When the fourth transition state in the aqueous cleavage of the Ge-N bond of GeF3-NHGe(OH)3 (a cluster model of the oxidised surface of a nitride of Ge) by H3PO4 (3 further explicit waters, etchant at 1 mol/L, associative path; at this point: H transfer) is calculated with B3LYP-D4/C-PCM, the Ge-N distance (bond to the leaving group) is 2.036 Å and the magnitude of the imaginary frequency is 518 cm-1.

We ran B3LYP-D4/C-PCM on the third intermediate in the aqueous cleavage of the Ge-N bond of GeF3-NH2 (a cluster model of the oxidised surface of a nitride of Ge) by H2O2 (keeping its O-O bond) (3 further explicit waters, etchant at 1 mol/L, associative path; at this point: adduct) and found that its Ge-N distance (bond to the leaving group) is 1.985 Å, its Ge-O distance (new bond) is 1.819 Å and its angle between the new bond and the bond to the leaving group is 97 degrees.

When the first intermediate in the aqueous cleavage of the Ge-N bond of GeF3-NHGe(OH)3 (a cluster model of the oxidised surface of a nitride of Ge) by water (3 further explicit waters, in pure water, associative path; at this point: adduct) is calculated with B3LYP-D4/C-PCM, the Ge-N distance (bond to the leaving group) is 1.814 Å, the Ge-O distance (new bond) is 1.963 Å and the angle between the new bond and the bond to the leaving group is 97 degrees.

We ran B3LYP-D4/C-PCM on the second transition state in the aqueous cleavage of the Ge-N bond of GeF3-NH2 (a cluster model of the oxidised surface of a nitride of Ge) by HF2⁻ (3 further explicit waters, etchant at 1 mol/L, associative path; at this point: 2 H transfers) and found that its Ge-N distance (bond to the leaving group) is 1.833 Å and its magnitude of the imaginary frequency is 427 cm-1.